DFT results

crystal; case; method; remark; result
cubic BN; Si(N), charge +2, 3 unpaired electrons; DFT-r2SCAN; -; isotropic on-site force constant of Si 27.6 eV/Å²
diamond (C); Siᵢ, charge -1, 1 unpaired electron; DFT-PBEsol; from a small supercell, whose images affect the defect strongly; "on-site force constant of Si along the softest direction 44.0 eV/Å²; middle eigenvalue of the on-site force-constant matrix of Si 45.8 eV/Å²; maximum principal value of the onsite force-constant tensor Φ_ii of the silicon atom 69.1 eV/Å²"